crystal & symmetry & method & remark & energy of mixing from Sn3Si4C3 and Ge3Si4C3 in the Cm structure [meV/atom] \\
\hline
Sn$_{2}$GeSi$_{4}$C$_{3}$ & Cm, No. 8 & r²SCAN & doubtful: the cell and its end members may not have kept one structure & 1.912 \\
SnGe$_{2}$Si$_{4}$C$_{3}$ & Cm, No. 8 & OFR2 & doubtful: it includes the strain energy of another functional's geometry & 6.861 \\